compound	space group	method	remark	mixing energy relative to GeSc$_2$Te$_4$ and GeGa$_2$Te$_4$ in the I-4 structure [meV per atom]
GeScGaTe4	I-4	PET-MAD-S 1.6 (machine-learned potential)	doubtful: the cell and its end members may not have kept one structure	17.31